Computed values

1. Ba<sub>2</sub>CaPbF<sub>8</sub> (space group P4/mmm, no. 123): r2SCAN average volume per atom 17.5 Å^3/atom